First-principles data

r²SCAN+U run on orthorhombic CoSbO4 (#65) finished: K_0 = 239 GPa
r²SCAN+U run on tavorite lithium nickel fluorosulfate finished: K_0 = 73 GPa